Computed values

| compound | space group | case | functional | result |
|---|---|---|---|---|
| barium tantalum oxide BaTaO3 | Pm-3m, #221 | (111) slab | r2SCAN+rVV10 | surface energy σ 1.74 J/m^2 |
| PtGeO4 | Fdd2, #43 | - | r2SCAN | mass per unit volume 9.09 g cm⁻³; cohesive energy (E_coh) 4.71 eV/atom |
| NaSrCdAlS4 | Pc | - | r2SCAN | volume per atom 23.9 Å3/atom |
| calcium magnesium phosphide CaMg2P2 | P-3m1, #164 | - | r2SCANh, of the electrons alone, at long wavelengths | birefringence 0.054; optical refractive index 2.591 |
| Be2PN3 | Cc | - | r2SCAN | mass per unit volume 3.24 g cm⁻³; E_compound − E_competing phases -161 meV/atom; cohesive energy (E_coh) 5.39 eV/atom |
| zirconium molybdenum oxide ZrMo8O26 | P-1, #2 | - | r2SCAN | magnetization M 0.00 Bohr magnetons per atom |
| calcium gold nitride Ca2AuN | Cmcm, #63 | - | r2SCAN | ΔEf -0.93 eV/atom |
| Hf3VB8 | P6/mmm | - | LDA | volume per atom 9.0 Å3/atom |